First-principles data

When a Zn atom (neighbours O at 1.91, 2.00, 2.07 and 2.41 Å; H at 1.65 Å; nearest metal Zn at 2.86 Å; 1.65 Å from the defect) at an O vacancy holding one H (charge -1; as H on metal; the missing O was bonded to 4 Zn; nearest metals Zn at 1.3 Å, Zn at 1.7 Å, Zn at 1.7 Å, Zn at 2.8 Å and In at 3.3 Å) in amorphous In-Zn mixed oxide with a molar In-to-Zn ratio of 1:3 is calculated with r²SCAN (remark: not checked against measurements; a learned potential made the glass; it may ionize in a larger cell; metals trap two of the electrons, and in HSE06 such forms are almost never as stable as charge +1; includes a lasting rearrangement of the glass; without the cell's charged background, about 0.2 eV higher per unit of positive charge; with the core hole its sign may differ), the Zn 1s binding energy shift in the initial-state approximation, relative to the Zn mean in the pristine film is 0.12 eV and the Zn 1s binding energy shift in the initial-state approximation, relative to the same atom without the defect is 0.49 eV.
We ran r²SCAN on a Zn atom (neighbours O at 1.92, 1.96 and 1.98 Å; H at 1.68 Å; nearest metal Zn at 2.89 Å; 1.68 Å from the defect) at an O vacancy holding one H (charge -1; as H on metal; the missing O was bonded to 1 In and 2 Zn; nearest metals Zn at 1.9 Å, Zn at 1.9 Å, In at 2.5 Å, Zn at 3.0 Å and Ga at 3.1 Å) in amorphous phase of In-Ga-Zn-O with 1:1:4 cation stoichiometry (remark: not checked against measurements; a learned potential made the glass; metals trap two of the electrons, and in HSE06 such forms are almost never as stable as charge +1; includes a lasting rearrangement of the glass; without the cell's charged background, about 0.2 eV higher per unit of positive charge; with the core hole its sign may differ) and found that its Zn 1s binding energy shift in the initial-state approximation, relative to the Zn mean in the pristine film is 0.44 eV and its Zn 1s binding energy shift in the initial-state approximation, relative to the same atom without the defect is 0.59 eV.
We ran r²SCAN on a Zn atom (neighbours O at 2.04, 2.04, 2.06, 2.25 and 2.30 Å; nearest metal In at 3.01 Å; 2.76 Å from the defect) at interstitial H (charge +1; as a hydroxyl; nearest metals Zn at 2.4 Å, In at 2.7 Å, In at 2.7 Å, Zn at 2.8 Å and In at 2.9 Å) in amorphous In-Zn mixed oxide with a molar In-to-Zn ratio of 2:1 (remark: not checked against measurements; a learned potential made the glass; includes a lasting rearrangement of the glass; without the cell's charged background, about 0.2 eV higher per unit of positive charge; with the core hole its sign may differ) and found that its Zn 1s binding energy shift in the initial-state approximation, relative to the Zn mean in the pristine film is 0.10 eV and its Zn 1s binding energy shift in the initial-state approximation, relative to the same atom without the defect is -0.24 eV.
When a Zn atom (bonded to 4 O; to 3 O without the defect; 2.27 Å from the defect) at interstitial H (charge -1; as a hydroxyl; nearest metals Zn at 2.3 Å, Zn at 2.4 Å, Ga at 3.0 Å, In at 3.0 Å and Zn at 3.0 Å) in a-InGaZnO4 at a low density of 5.53 g/cm³ is calculated with r²SCAN (remark: not checked against measurements; a learned potential made the glass; metals trap two of the electrons, and in HSE06 such forms are almost never as stable as charge +1; includes a lasting rearrangement of the glass; without the cell's charged background, about 0.2 eV higher per unit of positive charge; with the core hole its sign may differ), the Zn 1s binding energy shift in the initial-state approximation, relative to the Zn mean in the pristine film is -0.10 eV and the Zn 1s binding energy shift in the initial-state approximation, relative to the same atom without the defect is -1.21 eV.
When a Zn atom (with a share of the trapped electrons; neighbours O at 1.97, 2.04 and 2.05 Å; nearest metal In at 2.73 Å; 5.01 Å from the defect) at interstitial H (charge -1; as a hydroxyl; nearest metals Zn at 2.3 Å, In at 2.6 Å, In at 2.8 Å, Zn at 2.9 Å and In at 2.9 Å) in amorphous In-Ga-Zn oxide (In:Ga:Zn = 5:1:6) is calculated with r²SCAN (remark: not checked against measurements; a learned potential made the glass; it may ionize in a larger cell; metals trap two of the electrons, and in HSE06 such forms are almost never as stable as charge +1; without the cell's charged background, about 0.2 eV higher per unit of positive charge; with the core hole its sign may differ), the Zn 1s binding energy shift in the initial-state approximation, relative to the Zn mean in the pristine film is 0.34 eV and the Zn 1s binding energy shift in the initial-state approximation, relative to the same atom without the defect is 0.63 eV.
We ran r²SCAN on a Zn atom (bonded to 4 O; 2.46 Å from the defect) at interstitial H (charge -1; as H on metal; nearest metals Zn at 1.7 Å, In at 1.8 Å, Zn at 2.5 Å, In at 2.8 Å and Zn at 3.3 Å) in amorphous In-Zn mixed oxide with a molar In-to-Zn ratio of 1:1 (remark: not checked against measurements; a learned potential made the glass; usually not the lowest form at this charge; without the cell's charged background, about 0.2 eV higher per unit of positive charge; with the core hole its sign may differ) and found that its Zn 1s binding energy shift in the initial-state approximation, relative to the Zn mean in the pristine film is -0.02 eV and its Zn 1s binding energy shift in the initial-state approximation, relative to the same atom without the defect is -0.23 eV.
When a Zn atom (bonded to 4 O; to 5 O without the defect; 2.35 Å from the defect) at an O vacancy holding one H (charge -1; as H on metal; the missing O was bonded to 2 In and 2 Zn; nearest metals In at 1.7 Å, Zn at 1.9 Å, Zn at 2.0 Å, Zn at 2.6 Å and Zn at 3.3 Å) in amorphous In-Ga-Zn oxide (In:Ga:Zn = 1:1:2) is calculated with r²SCAN (remark: not checked against measurements; a learned potential made the glass; it may ionize in a larger cell; metals trap two of the electrons, and in HSE06 such forms are almost never as stable as charge +1; includes a lasting rearrangement of the glass; without the cell's charged background, about 0.2 eV higher per unit of positive charge; with the core hole its sign may differ), the Zn 1s binding energy shift in the initial-state approximation, relative to the Zn mean in the pristine film is -0.11 eV and the Zn 1s binding energy shift in the initial-state approximation, relative to the same atom without the defect is 0.14 eV.
We ran r²SCAN on a Zn atom (neighbours O at 1.93, 1.98, 1.99 and 2.02 Å; nearest metal Zn at 3.08 Å) in amorphous In-Ga-Zn oxide (In:Ga:Zn = 4:2:3) (defect-free, quenched sample 3) (remark: not checked against measurements; a learned potential made the glass) and found that its Zn 1s binding energy shift in the initial-state approximation, relative to the Zn mean in the pristine film is -0.40 eV.
When a Zn atom (bonded to 4 O; 3.65 Å from the defect) at an O vacancy holding two H (charge 0; as two H on metals; the missing O was bonded to 3 In; nearest metals In at 2.0 Å, In at 2.3 Å, In at 2.8 Å, Zn at 3.5 Å and Zn at 3.6 Å) in amorphous In-Zn mixed oxide with a molar In-to-Zn ratio of 1:5 is calculated with r²SCAN (remark: not checked against measurements; a learned potential made the glass; with the core hole its sign may differ), the Zn 1s binding energy shift in the initial-state approximation, relative to the Zn mean in the pristine film is 0.68 eV and the Zn 1s binding energy shift in the initial-state approximation, relative to the same atom without the defect is 0.11 eV.
When a Zn atom (bonded to 4 O; 3.65 Å from the defect) at an O vacancy holding one H (charge -1; as H on metal; the missing O was bonded to 3 In and 1 Zn; nearest metals Zn at 1.9 Å, In at 2.2 Å, In at 2.2 Å, In at 2.8 Å and Zn at 3.5 Å) in amorphous phase of In-Ga-Zn-O with 2:1:1 cation stoichiometry is calculated with r²SCAN (remark: not checked against measurements; a learned potential made the glass; it may ionize in a larger cell; metals trap two of the electrons, and in HSE06 such forms are almost never as stable as charge +1; without the cell's charged background, about 0.2 eV higher per unit of positive charge; with the core hole its sign may differ), the Zn 1s binding energy shift in the initial-state approximation, relative to the Zn mean in the pristine film is -0.16 eV and the Zn 1s binding energy shift in the initial-state approximation, relative to the same atom without the defect is 0.30 eV.
We ran r²SCAN on a Zn atom (bonded to 4 O; 3.22 Å from the defect) at interstitial H (charge -1; as H on metal; nearest metals Zn at 1.6 Å, Zn at 1.8 Å, Zn at 2.6 Å, Ga at 2.9 Å and Zn at 3.2 Å) in amorphous Ga-Zn mixed oxide with a molar Ga-to-Zn ratio of 1:5 (remark: not checked against measurements; a learned potential made the glass; usually not the lowest form at this charge; without the cell's charged background, about 0.2 eV higher per unit of positive charge; with the core hole its sign may differ) and found that its Zn 1s binding energy shift in the initial-state approximation, relative to the Zn mean in the pristine film is -0.50 eV and its Zn 1s binding energy shift in the initial-state approximation, relative to the same atom without the defect is -0.11 eV.
When a Zn atom (bonded to 5 O; 3.43 Å from the defect) at interstitial H (charge -1; as H on metal; nearest metals Ga at 1.6 Å, Zn at 1.8 Å, Ga at 3.0 Å, Ga at 3.3 Å and Zn at 3.4 Å) in amorphous phase of In-Ga-Zn-O with 1:3:2 cation stoichiometry is calculated with r²SCAN (remark: not checked against measurements; a learned potential made the glass; usually not the lowest form at this charge; without the cell's charged background, about 0.2 eV higher per unit of positive charge; with the core hole its sign may differ), the Zn 1s binding energy shift in the initial-state approximation, relative to the Zn mean in the pristine film is -0.19 eV and the Zn 1s binding energy shift in the initial-state approximation, relative to the same atom without the defect is -0.07 eV.
When a Zn atom (bonded to 3 O; 3.01 Å from the defect) at interstitial H (charge +1; as a hydroxyl; nearest metals Zn at 2.3 Å, In at 2.6 Å, In at 2.7 Å, In at 2.7 Å and Zn at 3.0 Å) in amorphous phase of In-Ga-Zn-O with 5:1:3 cation stoichiometry is calculated with r²SCAN (remark: not checked against measurements; a learned potential made the glass; without the cell's charged background, about 0.2 eV higher per unit of positive charge; with the core hole its sign may differ), the Zn 1s binding energy shift in the initial-state approximation, relative to the Zn mean in the pristine film is 1.06 eV and the Zn 1s binding energy shift in the initial-state approximation, relative to the same atom without the defect is 0.10 eV.
We ran r²SCAN on a Zn atom (with a share of the trapped electrons; neighbours O at 1.98 and 2.07 Å; nearest metal Zn at 2.41 Å; 2.55 Å from the defect) at an O vacancy holding one H (charge -1; as H on metal; the missing O was bonded to 2 In and 2 Zn; nearest metals In at 2.2 Å, In at 2.2 Å, Zn at 2.5 Å, Zn at 2.9 Å and Zn at 3.0 Å) in amorphous phase of In-Ga-Zn-O with 2:1:2 cation stoichiometry (remark: not checked against measurements; a learned potential made the glass; it may ionize in a larger cell; metals trap two of the electrons, and in HSE06 such forms are almost never as stable as charge +1; includes a lasting rearrangement of the glass; without the cell's charged background, about 0.2 eV higher per unit of positive charge; with the core hole its sign may differ) and found that its Zn 1s binding energy shift in the initial-state approximation, relative to the Zn mean in the pristine film is 1.18 eV and its Zn 1s binding energy shift in the initial-state approximation, relative to the same atom without the defect is 0.71 eV.
When a Zn atom (bonded to 4 O; to 5 O without the defect; 2.61 Å from the defect) at interstitial H (charge +1; as a hydroxyl; nearest metals Ga at 2.4 Å, Ga at 2.6 Å, Zn at 2.6 Å, Zn at 2.6 Å and Zn at 2.6 Å) in amorphous Ga-Zn mixed oxide with a molar Ga-to-Zn ratio of 1:1 is calculated with r²SCAN (remark: not checked against measurements; a learned potential made the glass; includes a lasting rearrangement of the glass; without the cell's charged background, about 0.2 eV higher per unit of positive charge; with the core hole its sign may differ), the Zn 1s binding energy shift in the initial-state approximation, relative to the Zn mean in the pristine film is 0.29 eV and the Zn 1s binding energy shift in the initial-state approximation, relative to the same atom without the defect is 0.25 eV.
When a Zn atom (bonded to 4 O; 3.59 Å from the defect) at an O vacancy holding one H (charge -1; as H on metal; the missing O was bonded to 3 In; nearest metals In at 1.5 Å, In at 2.2 Å, Ga at 2.5 Å, In at 2.7 Å and In at 3.5 Å) in amorphous In-Ga-Zn oxide (In:Ga:Zn = 3:1:2) is calculated with r²SCAN (remark: not checked against measurements; a learned potential made the glass; it may ionize in a larger cell; metals trap two of the electrons, and in HSE06 such forms are almost never as stable as charge +1; includes a lasting rearrangement of the glass; without the cell's charged background, about 0.2 eV higher per unit of positive charge; with the core hole its sign may differ), the Zn 1s binding energy shift in the initial-state approximation, relative to the Zn mean in the pristine film is -0.11 eV and the Zn 1s binding energy shift in the initial-state approximation, relative to the same atom without the defect is 0.05 eV.